Calculated properties

[r2SCAN] bismuth(III) telluride (Bi₂Te₃), Cl_Te defect (site 2 of 3) in a sheet, 1 in 18: length of lattice vector a = 4.440 angstrom, b-axis lattice constant = 11.05 angstrom, thickness t measured between outermost atomic centres = 6.468 angstrom, ⟨d_NN⟩ (dopant site, 3-fold coordination) = 2.999 angstrom, relative change in area per atom = 1.292 %